DFT results

According to r2SCAN, Zr on Sc's site in cubic Sc2O3 [Ia-3] (on the Sc site with 6 O neighbours at a mean 2.12 Å, net spin 0 μB at charge +1 and 1 μB at charge 0) (remark: one charge is never the lowest (negative U); this method missed its lab check) has a (+1/0) level relative to the valence band maximum of 4.38 eV and a (+1/0) level's depth below the conduction band minimum of 0.06 eV.
At the collision-limit rate theory on PBE0-D3(BJ)//ωB97X-D3(BJ) level, the gas-phase ligand exchange WH2Br3 + BH3 → WH3Br2 + BH2Br (remark: not checked against measurements; no saddle was found, and the real rate may be far lower; strong spin-orbit coupling is left out) shows a log10 of an upper bound on the high-pressure-limit rate coefficient in cm³ molecule⁻¹ s⁻¹ at 100 °C of -12.6, a log10 of an upper bound on the high-pressure-limit rate coefficient in cm³ molecule⁻¹ s⁻¹ at 200 °C of -11.7, a log10 of an upper bound on the high-pressure-limit rate coefficient in cm³ molecule⁻¹ s⁻¹ at 300 °C of -11.1 and a log10 of an upper bound on the high-pressure-limit rate coefficient in cm³ molecule⁻¹ s⁻¹ at 400 °C of -10.7.
According to rev-vdW-DF2, the band of the symmetric N-C stretch of CH3 bonded to N (one mode per cell) at the reacting site after the step SiMe3(NMe2) → SiMe3* + NMe2* on W(110) with O occupying threefold hollows at half-monolayer coverage, (2×1) (supercell cross-section 1.1 nm²) (remark: such values missed their lab check in r2SCAN+rVV10; the product may have lower forms) has a ν̃_harm of 895 cm⁻¹.
At the rev-vdW-DF2 level, an isolated yttrium adatom on Ru(0001) at full hydrogen coverage of the fcc hollows (remark: the same calculation in r2SCAN+rVV10 missed its lab check on barriers; the adatom is metastable, as it's lower once it enters or rearranges the surface) shows an adatom migration barrier for hopping in the most favorable direction of 0.514 eV.
At the RPBE//rev-vdW-DF2 level, the reaction Ir(C2H4)2(acac)* → Ir(CH3C(O)CHC(CH2)O)(C2H4)2* + H* on Ir(100) (acac: acetylacetonate) (remark: it probably has a faster way to split) shows a transition-state energy relative to the adsorbed reactant of 0.74 eV and an Ea,app (from the gas-phase reactant) of 0.07 eV.
At the r2SCAN+rVV10 on rev-vdW-DF2 geometries level, an ordered monolayer of the aminosilane C8H21NSi (O-H* + R-SiMe2(NMe2) → O-SiMe2R* + HNMe2, R = butyl) on hydroxylated rutile SnO2(110), with 4.7 terminal OH and 4.7 bridging OH per nm² (remark: not checked against measurements; sensitive to the slab's thickness; a small difference, which magnifies errors) shows a ΔE_rxn per additional molecule for a coverage change from 2.33 to 3.11 nm⁻² (exothermic if negative) of 0.3 eV.
At the r2SCAN on HSE06 geometries level, the sodium interstitial next to substitutional sulfur on the oxygen site in alpha-quartz silicon(IV) oxide (charge 0, spin 1/2, about C1 symmetry, nucleus: Si with 4 O at 1.59 to 1.62 Å, 3.14 Å from the atom with the most spin) shows an integrated spin magnetization in the atom's Voronoi volume of 0.013 electrons.
At the r2SCAN+rVV10 level, a free-standing (001) film of 6 cation layers cut from monoclinic (P21/c) ZrO2 (2×1 cell, bare, doped with 1 Sr for Zr and 1 O vacancy per 54 Å² cell, dopants in the second cation layer) (remark: not checked against measurements) shows a dopant solution energy (rocksalt SrO consumed, monoclinic ZrO2 formed) of 0.349 eV per Sr and a change in E_vac(dopant side) − E_vac(far side) due to doping of -1.02 eV.
According to HSE06 on r2SCAN+rVV10 geometries, Ga/P co-doped tetragonal Hf0.5Zr0.5O2 (P42/nmc) with 9.38% Ga and 9.38% P on the cation sites (zero pressure, one Hf13Zr13Ga3P3O64 SQS) (remark: the same calculation in r2SCAN+rVV10 missed its lab check; the tetragonal cell is distorted, and is tetragonal only on average) has an E − E_mono of 3.2 meV per formula unit.
At the r2SCAN + harmonic transition-state theory level, a regular C-O bond near the interface of SiO2 on 4H-SiC(1-100) (0.4 Å into the amorphous SiO2 from interface 1, total charge 0, reaction: C-O + H2O → C-OH + H-O) (remark: one path at one site in one model; may include a change elsewhere in the stack; the products have a lower arrangement; only H's modes are counted, with one too many at the saddle; no tunnelling; not checked against measurements) shows a reverse H/D kinetic isotope effect at 125 °C of 1.2 and a reverse H/D kinetic isotope effect at 400 °C of 1.1.
At the HSE06 ΔSCF on r2SCAN geometries level, an In atom (neighbours O at 2.05, 2.08, 2.13, 2.22, 2.33 and 2.40 Å; nearest metal Ga at 3.06 Å) in amorphous In-Ga-Zn-O (In:Ga:Zn = 1:4:1) (undefected host, quenched structure no. 5) (remark: not checked against measurements; a learned potential made the glass) shows an In 3d core-level binding energy shift relative to the In average in the defect-free film of 0.15 eV.
At the r2SCAN level, an O atom (bonded to 2 In, 1 Ga and 1 Zn; 3.08 Å from the defect) at an O vacancy with one H 2.2 Å away (charge -1; as H on metal; the missing O was bonded to 1 In, 1 Ga and 2 Zn; the metals nearest to the vacant site are Zn at 1.4 Å, Ga at 1.5 Å, Zn at 2.0 Å, In at 2.4 Å and Zn at 3.4 Å) in amorphous In-Ga-Zn-O (In:Ga:Zn = 4:2:3) (remark: such values missed their lab check; a learned potential made the glass; it may ionize in a larger cell; metals trap two of the electrons, and in HSE06 such forms are almost never as stable as charge +1) shows a NQCC C_Q for ¹⁷O of -2.03 MHz and an asymmetry ηQ of the quadrupole coupling tensor of 0.82.